r²SCAN+rVV10//rev-vdW-DF2 predicts that the surface reaction CH2CH(CH2)O(ads) + O(ads) → CH2CH(CH)O(ads) + OH(ads) on Mo(111) (remark: the same calculation in rev-vdW-DF2 missed its lab check) has an activation energy relative to the separately adsorbed reactants of 1.38 eV.
optB88-vdW//rev-vdW-DF2 gives the surface reaction CCCHO(ads) + O(ads) → CCCO(ads) + OH(ads) on Ru(10-15) (remark: the same calculation in rev-vdW-DF2 missed its lab check) an activation energy relative to the separately adsorbed reactants of 1.70 eV.
RPBE//rev-vdW-DF2 predicts that the reaction Ir(acac)(CO)2* + O* → Ir(CO)2* + CH3C(O)2CHC(CH3)O* on Ir(211) (acac: acetylacetonate) (remark: the saddle is only one stage's, and another may be higher; DFT didn't follow the whole path; the saddle is mainly another motion than the bond's breaking) has an activation energy relative to the separately adsorbed reactants of 2.44 eV.
optB88-vdW//rev-vdW-DF2 gives the surface reaction RhCl(PF3)2(ads) + Zn(C2H5)(ads) → Rh(PF3)2(ads) + Zn(C2H5)Cl(ads) on Rh(111) (remark: the same calculation in rev-vdW-DF2 missed its lab check; only an estimate, as no saddle converged; a reactant or product has no intact minimum) an activation energy relative to the separately adsorbed reactants of 0.53 eV.